Computed values

Calculations on P at an interstitial site in intermetallic OsAl in Pm-3m, #221 (in equilibrium with PH3 and H2 at 1 bar each, compound phases excluded) with r2SCAN+rVV10 on rescaled r2SCAN geometries (remark: not checked against measurements) yield a base-10 logarithm of the solid solubility of phosphorus at 100 °C in atoms per matrix atom of -47.1, a base-10 logarithm of the solid solubility of phosphorus at 400 °C in atoms per matrix atom of -25.9 and a base-10 logarithm of the solid solubility of phosphorus at 800 °C in atoms per matrix atom of -16.0.
With RPBE + harmonic transition-state theory on rescaled r2SCAN geometries and vibrations, we obtain for a single C atom inserted into amorphous W64B20N16 (neglecting quantum-mechanical tunneling, mean for the set of cells) (remark: not checked against measurements; a cell of the glass isn't fully settled; the settled glass's own saddles weren't calculated, which makes the barrier unsure; an unconverged hop may be higher; a site's energy may be too low, if the glass itself settled; a most stable site has a host atom moved to another place, and a lower one may have been missed; for H in metallic glasses such barriers are mostly above the measured ones; a learned potential made the glass; may be off by several orders of magnitude) a log₁₀ D (D in m²/s) at 25 °C of -49.4, a log₁₀ D (D in m²/s) at 100 °C of -40.8 and a log₁₀ D (D in m²/s) at 400 °C of -25.5.
With ωB97M-V//ωB97X-D3(BJ), we obtain for the gas-phase ligand transfer Sb(N(CH3)2)3 + BH3 -> SbH(N(CH3)2)2 + BH2N(CH3)2 (remark: not checked against measurements) a ΔHr(T = 298 K) of -153.2 kJ mol⁻¹, a reaction free energy ΔG at 100 °C and 1 bar of -161.1 kJ mol⁻¹, a reaction free energy ΔG at 200 °C and 1 bar of -163.5 kJ mol⁻¹, a reaction free energy ΔG at 300 °C and 1 bar of -165.8 kJ mol⁻¹ and a reaction free energy ΔG at 400 °C and 1 bar of -168.1 kJ mol⁻¹.
With r2SCAN on HSE06 geometries, we obtain for the N-vacancy pair (N_O–V_Al) in theta-Al2O3 (charge +1, spin 1/2, on the Al site with 4 O at a mean 1.77 Å and the O site with 3 Al at a mean 1.83 Å, about C1 symmetry, nucleus: O with 3 Al at 1.74 to 1.90 Å, 2.63 Å from the atom with the most spin) a quadrupolar coupling constant χ of oxygen-17 of 2.98 MHz and a net spin within the atom's Voronoi cell of 0.019 electrons.
With HSE, we obtain for a Cu-for-Y substitution in cubic Y2O3 in Ia-3, #206 (charge -1, spin 1/2, on the Y site with 6 O at a mean 2.28 Å, about C1 symmetry, nucleus: Y with 6 O at 2.24 to 2.37 Å, 4.06 Å from the atom with the most spin) (remark: hardly checked against measurements for such a metal; the isotropic part lacks core polarization) a ⁸⁹Y HFC principal value (smallest in magnitude) of -1.19 MHz, an intermediate-magnitude principal value of the ⁸⁹Y hyperfine tensor of -1.20 MHz and a largest-magnitude principal component of A(⁸⁹Y) of -2.00 MHz.
With RPBE//r2SCAN+rVV10, we obtain for the removal of one surface atom as NF3(g) on initially unpassivated cubic TaN(100) with fluorine adsorbed to an areal density of 10.4 atoms/nm² (in-plane supercell area: 0.77 nm2) (remark: not checked against measurements; an upper bound; r2SCAN+rVV10's magnetism here may be an artefact; the starting surface has a lower form) a lowest removal energy found among the sites, with any ligands supplied by the surface of 11.95 eV.
With PBEsol on HSE06 geometries, we obtain for Be on Al's site next to a vacancy of N in wurtzite AlN in P63mc (charge -1, spin 1/2, about Cs symmetry, nucleus: N with 4 Al at 1.88 to 1.90 Å, 1.9 Å from the atom with the most spin) a ¹⁴N isotropic hyperfine coupling constant of 17.3 MHz, a dipolar hyperfine coupling T of ¹⁴N (A∥ = A_iso + 2T) of 1.40 MHz, a CQ(¹⁴N) of 0.14 MHz and a net spin within the atom's Voronoi cell of 0.034 electrons.
With rev-vdW-DF2, we obtain for the SiH3SiH2SiH2–H bond-breaking step Si3H8* → SiH3SiH2SiH2* + H* on Si-terminated t-WSi2(112) with 4.0 N(CH3)2 nm⁻² preadsorbed (periodic surface cell of 1.24 square nanometres) (remark: this method missed its lab check on clean surfaces' barriers) an intrinsic activation energy of the surface step, from the adsorbed reactant of 0.74 eV, a reverse activation energy relative to the separately adsorbed products of 1.36 eV, an Ea,app (from the gas-phase reactant) of 0.31 eV and a transition-state energy relative to that on the clean surface, both referenced to the gas phase of 0.60 eV.
Calculations on the gas-phase protolysis Ta(CH3)2Cl2I + HI → Ta(CH3)Cl2I2 + CH4 with ωB97X-D3(BJ) yield a molar reaction entropy ΔrS at T = 298 K and p = 1 bar of -3.1 J/(mol K) and a change in zero-point energy on reaction of 11.3 kJ mol⁻¹.
With HSE, we obtain for the C-Nb pair (C_O–Nb_Zr) in baddeleyite (ZrO2) (charge -2, spin 1/2, on the O site with 4 Zr at a mean 2.21 Å, about C1 symmetry, nucleus: O with 2 Zr at 2.03 to 2.12 Å and 1 Nb at 2.11 Å, 2.11 Å from the atom with the most spin) a l = 1 component of the spin population in the atom's PAW sphere of -0.001 electrons.
Calculations on the etch reaction MgF2(s) + NMe3(g) → MgF2(NMe3)(g) of bulk solid phase of MgF2 in P42/mnm with r2SCAN+rVV10 yield an overall reaction energy per removed atom of 3.00 eV.
With r2SCAN+rVV10, we obtain for a Zn atom (bonded to 4 O of the surface) of the adsorbed product of the step O-H* + O-ZnEt* → (O)2Zn* + C2H6 (earlier: ZnEt2 binds at O-H and loses Et as C2H6) on (010)-oriented β-Ga2O3 with a hydroxylated surface (terminal OH: 5.8 × 10¹⁴ cm⁻², bridging OH: 5.8 × 10¹⁴ cm⁻²) (θ = 0.73 nm⁻²) (remark: the product may have lower forms) a distance from Zn to the nearest surface O atom of 1.91 angstrom, a max. Zn-O bond length (adsorbate-substrate) of 1.98 angstrom and a height h above the top non-H atom of the adsorbate-free slab of -0.5 angstrom.